Calculated properties

formula	space group	method	remark	result
Ge₅S₄Se	R3̄m, rhombohedral	DFT (PBEsol)	-	shear modulus (Hill average) 52.66 GPa; Young's modulus (Hill average) 126.5 GPa; elastic constant C11 136.9 GPa; elastic constant C12 28.49 GPa; elastic constant C13 46.98 GPa; elastic constant C33 117.1 GPa
NbSbS	Immm, orthorhombic	DFT (PBEsol)	-	volume 19.6 Å³ per atom
Ba2Cu2HfSeS4	C2/m	r2SCAN meta-GGA	-	mean distance from S to its nearest neighbour 2.313 Å; mean distance from Se to its nearest neighbour 2.444 Å
Mn3FeNi2Al6	Cmmm	DFT (PBEsol)	-	net magnetic moment 0.47 μB per atom
PtAl5	P-3m1	vdW-DF-cx	-	density of states within about 0.2 eV of the Fermi level 0.395 states/eV per atom
MgBe3Se4	P63mc	DFT (PBEsol)	-	static dielectric constant 8.1
LiAgO	F4̄3m, cubic	DFT-LDA	without LO-TO splitting	highest zone-center phonon frequency 264 cm⁻¹
Cs₂HgS₂	I4/mmm, tetragonal	SCAN	-	mean electron effective mass 0.52 electron masses